LiSbS (P2$_{1}$/m, #11) / rev-vdW-DF2 / enthalpy of formation -0.81 eV/atom
lead hafnate (I4/m, #87) / PBEsol / enthalpy of formation -2.58 eV/atom
Ca2Ir4LiSi3 (P-4m2) / r²SCAN / enthalpy of formation -0.87 eV/atom
Si$_{3}$NbC$_{2}$N$_{2}$ (R3m, #160) / AM05 (remark: doubtful: it includes the strain energy of another functional's geometry) / enthalpy of formation -0.24 eV/atom
Mg2GeO4 (C2/m) / r²SCAN / enthalpy of formation -2.46 eV/atom
HZn2PSe5 (P-1) / PBEsol+D3 (remark: doubtful: it includes the strain energy of another functional's geometry) / enthalpy of formation -0.20 eV/atom
CoPtIr$_{2}$Si$_{4}$ (Pm, #6) / PBEsol / enthalpy of formation -0.71 eV/atom
Bi3TeS2 (P-3m1) / HSE06+D3(BJ) (remark: doubtful: it includes the strain energy of another functional's geometry) / enthalpy of formation -0.30 eV/atom
Sr$_{2}$HfPbSe$_{6}$ (P4mm, #99) / PBEsol / enthalpy of formation -1.00 eV/atom
Mg$_{3}$RuPd$_{2}$Sn$_{3}$ (P$\bar{6}$2m, #189) / vdW-DF-cx (remark: doubtful: it includes the strain energy of another functional's geometry) / enthalpy of formation -0.46 eV/atom
PtTi (P4/mmm) / r²SCAN / enthalpy of formation -0.97 eV/atom
Lu5TiZn6 (Immm) / r²SCAN / enthalpy of formation -0.33 eV/atom
Ti$_{3}$Pb (I4/mmm, #139) / PET-OMAD-S (machine-learned potential) / enthalpy of formation -0.12 eV/atom
Ag$_{7}$Ni$_{3}$ (C2/m, #12) / HSE06 (remark: doubtful: it includes the strain energy of another functional's geometry) / enthalpy of formation 0.08 eV/atom
MgAu5P (P4/mmm) / HSE06 (remark: doubtful: it includes the strain energy of another functional's geometry) / enthalpy of formation -0.10 eV/atom
Cd2Ta2O7 (C2/m) / WC (remark: doubtful: it includes the strain energy of another functional's geometry) / enthalpy of formation -2.26 eV/atom
SrPtMnGe2 (I-4m2) / PBEsol / enthalpy of formation -0.57 eV/atom
MgHg$_{2}$Zn$_{3}$Te$_{6}$ (P3m1, #156) / r²SCAN / enthalpy of formation -0.49 eV/atom
CoAuCu$_{4}$ (Pmmm, #47) / PBEsol / enthalpy of formation 0.10 eV/atom
NaSr$_{2}$Ca$_{2}$B$_{3}$N$_{6}$ (Fmmm, #69) / PBEsol / enthalpy of formation -1.12 eV/atom
Ca2ZnTe3 (Immm) / HSE06 (remark: doubtful: it includes the strain energy of another functional's geometry) / enthalpy of formation -1.23 eV/atom
BeZn$_{2}$SSe$_{2}$ (Imm2, #44) / PET-OMAD-S (machine-learned potential) / enthalpy of formation -0.76 eV/atom
TaTiP (Pnma) / LAK (remark: doubtful: it includes the strain energy of another functional's geometry) / enthalpy of formation -0.92 eV/atom
GeTiO$_{4}$ (C2, #5) / LDA (remark: doubtful: it includes the strain energy of another functional's geometry) / enthalpy of formation -2.49 eV/atom
Rb$_{2}$Ag$_{2}$HfSe$_{4}$ (C222, #21) / WC (remark: doubtful: it includes the strain energy of another functional's geometry) / enthalpy of formation -0.95 eV/atom
In$_{2}$AlSe$_{4}$ (P$\bar{4}$2c, #112) / MS-PBEl / enthalpy of formation -0.54 eV/atom
YAu$_{4}$In (Cmmm, #65) / r²SCAN / enthalpy of formation -0.46 eV/atom
TaSn$_{3}$S$_{2}$Se$_{6}$ (P3m1, #156) / r2SCAN+rVV10 / enthalpy of formation -0.57 eV/atom
MgPd$_{2}$Si$_{2}$ (Cmcm, #63) / MACE-MPA-0 (machine-learned potential) / enthalpy of formation -0.55 eV/atom
ordered In$_{0.8}$Al$_{0.2}$As (Cm, #8) / PET-OMat-S (machine-learned potential) / enthalpy of formation -0.28 eV/atom
Cu2ZnSnSTe3 (Cm) / HSE06 (remark: doubtful: it includes the strain energy of another functional's geometry) / enthalpy of formation -0.38 eV/atom
PtAuBi$_{2}$ (P$\bar{3}$m1, #164) / r²SCAN / enthalpy of formation -0.17 eV/atom